r2SCAN predicts that an O vacancy near the interface of amorphous Al2O3 on amorphous SiO2 (5.2 Å into the amorphous Al2O3 from interface 1, at a site bonded to 4 Al) (remark: one site in one model; a metastable level in HSE06; the glass itself may hold the carrier; a nearby site is lower; a lower state of another sort isn't counted; includes a wider rearrangement of the stack; not converged with the cell's size; a lower structure may be missing; the same calculation in HSE06 missed its lab check) has a +2/+1 trap level above the valence band edge of amorphous Al₂O₃ of 3.78 eV.